First-principles data

crystal & case & functional & remark & result \\
\hline
gas-phase reaction TaCl4(NEtMe) → TaCl3(NEtMe) + Cl & - & PBE0-D3(BJ) & - & reaction enthalpy for bond cleavage at 298 K 363.6 kJ/mol; entropy change of the reaction at 298 K and 1 bar 133 J/(mol K) \\
gas-phase reaction MoCl5(OH) → MoCl5 + OH & - & r2SCAN-D4//PBE0-D3(BJ) & not checked against measurements & reaction enthalpy for bond cleavage at 298 K 221.3 kJ/mol \\
gas-phase reaction Ga(NCO)3 → Ga(NCO)2 + NCO & - & ωB97M(2)//PBE0-D3(BJ) & not checked against measurements & reaction enthalpy for bond cleavage at 298 K 416.6 kJ/mol \\
gas-phase reaction Cu(nacnac)(NMe3) → Cu(nacnac) + NMe3 & nacnac: N,N'-dimethyl-2,4-pentanediiminato & ωB97M-V//PBE0-D3(BJ) & this method missed its lab check & reaction enthalpy for bond cleavage at 298 K 78.8 kJ/mol; Δ$_r$G (298 K, 1 bar) 32 kJ/mol; Δ$_r$G (500 K, 1 bar) -3 kJ/mol; Δ$_r$G (700 K, 1 bar) -37 kJ/mol \\